Compound  Space group  Case  Method  Remark  Calculated band gap [eV]  experimental value
GaAsSSe<sub>3</sub>  P1, triclinic  -  r2SCAN  -  1.3  -
Cd2Be2S3Se  R3m  -1.5% uniaxial strain along [1-100]  sX-LDA  -  2.1  -
TiHfGaAl  Pmmm, orthorhombic  -  HISS  -  0.0  -
TlInZnSiTe<sub>4</sub>  I222, orthorhombic  -  r2SCANh+SOC  -  0.6  -
Gd3GaC  Pm-3m  -  WC  -  0.0  -
rock salt cadmium sulfide  -  uniaxial ε_[110] = +1%, ε<sub>⊥</sub> = 0  sX-LDA  -  0.9  unstrained CdS (wurtzite, P63mc): band gap 2.45 eV (direct)
SrLiBi  P-6m2  -  HISS+SOC  doubtful: the gap is so narrow that the bands may be crossed or inverted  0.1  -
PdGe<sub>2</sub>TeS<sub>4</sub>Se  P1, triclinic  -  HSE06+D3(BJ)  -  0.9  -